Sr2TeI2 in P-3m1, #164
functional: MS0
calculated max. energy gap near EF: 3.252 eV
calculated HOMO-LUMO gap: 3.252 eV

RbKAuSb in Amm2
functional: r²SCAN+rVV10
calculated max. energy gap near EF: 1.238 eV
calculated HOMO-LUMO gap: 1.238 eV